CuPt3 (Pmmm) by vdW-DF-C09 => formation enthalpy -0.04 eV/atom
K2H2S (C2/c) by PBEsol => formation enthalpy -0.66 eV/atom
Ti2BTe (R-3m) by SOGGA => formation enthalpy -0.61 eV/atom
Ga4Al3Sb4As3 (R3m) by LDA (remark: doubtful: it includes the strain energy of another functional's geometry) => formation enthalpy -0.21 eV/atom
La2Ni3Ge (R-3m) by vdW-DF-cx (remark: doubtful: it includes the strain energy of another functional's geometry) => formation enthalpy -0.46 eV/atom
LaNiAl3 (I4mm) by HSE06 (remark: doubtful: it includes the strain energy of another functional's geometry) => formation enthalpy -0.62 eV/atom
AuAlSe2 (C2/c) by r2SCAN => formation enthalpy -0.61 eV/atom
AlAsO4 (Cmcm) by r2SCAN => formation enthalpy -2.18 eV/atom; vs experiment: AlAsO4 (P3121): formation enthalpy -1431.1 kJ/mol (298.15 K)
K5LiO2Po (P4/mmm) by r2SCAN => formation enthalpy -1.25 eV/atom
N2S3O2 (C2/c) by rVV10 => formation enthalpy -0.22 eV/atom
Sn2Sb2Te5 (Cm) by HSE06 => formation enthalpy -0.15 eV/atom
AgLaZnIn2 (I4mm) by AM05 => formation enthalpy -0.38 eV/atom